DFT results

ZrNb [Pm-3m], (100) surface
functional: r²SCAN
surface energy: 1.8 J/m2

AlTm₂Si₂ (010) [Immm]
functional: r²SCAN
surface energy: 1.3 J/m2

tetragonal Pt₂Si (112)
functional: r²SCAN
surface energy: 1.5 J/m2

Pt₂Si₃ (101̄0) [P6₃/mmc]
functional: r²SCAN
surface energy: 1.1 J/m2

LaCaBa₂Si₂ (001) [P4̄m2]
functional: GGA-PBE
surface energy: 0.4 J/m2

Ca2NdMg4Ge4 [Immm], (001) surface
functional: r²SCAN
surface energy: 0.8 J/m2

Pb₃Th (100) [Pm3̄m]
functional: GGA-PBE
surface energy: 0.6 J/m2

MAX-phase InZr₂N (101̄0)
functional: r2SCAN+rVV10
surface energy: 2.0 J/m2

RhOs₂LaB₂ (021) [Cmmm]
functional: r²SCAN
surface energy: 2.0 J/m2

NiCsGe (001) [Pnma], spin-paired calculation
functional: r²SCAN
surface energy: 0.2 J/m2

BiSCl (100) [Pnma]
functional: r2SCAN+rVV10
surface energy: 0.2 J/m2

brannerite-type V₂ZnO₆ (201̄)
functional: r2SCAN+rVV10
surface energy: 1.0 J/m2

PtLu (110) [Pm3̄m]
functional: r2SCAN+rVV10
surface energy: 1.5 J/m2

BaLi₂I₄ (131) [Cccm]
functional: r2SCAN+rVV10
surface energy: 0.2 J/m2

Pb₃NiBa (001) [I4mm], spin-paired calculation
functional: r2SCAN+rVV10
surface energy: 0.8 J/m2

Hf2CuSb3 [P-4m2], (110) surface
functional: GGA-PBE
surface energy: 0.6 J/m2